Calculated properties

crystal, space group, functional, remark, dissociative adsorption barrier of gas-phase H₂ (r2SCAN) [eV], H₂ dissociation TS energy (r2SCAN) [eV], r2SCAN dissociative adsorption energy of H₂ (adjacent fragments) [eV]
(102)-oriented AgHg₂GaTe₄ surface, "I-42m, #121", r2SCAN, "on (102), next to Ga and Te", 1.065, 1.07, 0.20